Computed values

Co2MnSn [Fm-3m] (+3% axial strain along [110] at fixed cross-section) was studied in PBEsol+DMFT, where its largest lasting moment of a d shell in the paramagnet equals 3.605 μB and its largest instantaneous moment of a d shell equals 3.746 μB.